With HSE06 on r²SCAN geometries, we obtain for a Zn atom (bonded to 3 O; to 4 O without the defect; 2.50 Å from the defect) at an O vacancy (charge 0; the missing O was bonded to 2 In, 1 Ga and 1 Zn; nearest metals Ga at 1.4 Å, In at 2.0 Å, Zn at 2.5 Å, In at 2.7 Å and Zn at 3.2 Å) in amorphous-phase InGaZnO$_{4}$ (remark: such values missed their lab check; a learned potential made the glass) a QCC C_Q for Zn-67 of 46.7 MHz.